compound & system & method & remark & result \\
\hline
a free-standing (001) film of 2 cation layers cut from polar orthorhombic (Pca21) ZrO2 & polar axis c, 1×2 cell, with 1 × (O²⁻ added on the positive face and O²⁻ taken off on the negative face) per 53 Å² cell, faces named by its polarization as cut & r2SCAN+rVV10 & not checked against measurements; the film left that phase as it relaxed, and what it became depends on the search & mean bond length of O bound to 2 cations (at the polarization's positive face) 1.97 Å; mean Bader charge of O bound to 2 cations (at the polarization's positive face) -1.22 e; mean bond length of O bound to 3 cations (at the polarization's positive face) 2.15 Å; mean Bader charge of O bound to 3 cations (at the polarization's positive face) -1.35 e \\
a free-standing (101) film of 4 cation layers cut from polar orthorhombic (Pca21) HfO2 & polar axis c, with 1 × (OH⁻ added on the positive face and H⁺ added on the negative face) per 36 Å² cell & r2SCAN+rVV10 & not checked against measurements & mean bond length of O bound to 2 cations (at the polarization's negative face) 1.98 Å; mean Bader charge of O bound to 2 cations (at the polarization's negative face) -1.25 e; mean bond length of O bound to 3 cations (at the polarization's negative face) 2.12 Å; mean Bader charge of O bound to 3 cations (at the polarization's negative face) -1.31 e; mean bond length of OH bound to 2 cations (at the polarization's negative face) 2.21 Å; mean Bader charge of OH bound to 2 cations (at the polarization's negative face) -0.69 e \\
M-phase (P21/c) Hf$_{0.5}$Zr$_{0.5}$O$_{2}$ (-101) film with 5 layers of metal ions and vacuum on both sides & alternating Hf/Zr atomic layers, clean surfaces & r2SCAN+rVV10 & not checked against measurements & mean bond length of O bound to 2 cations (at the face with the higher vacuum level) 2.02 Å; mean Bader charge of O bound to 2 cations (at the face with the higher vacuum level) -1.27 e; mean bond length of O bound to 3 cations (at the face with the higher vacuum level) 2.11 Å; mean Bader charge of O bound to 3 cations (at the face with the higher vacuum level) -1.31 e \\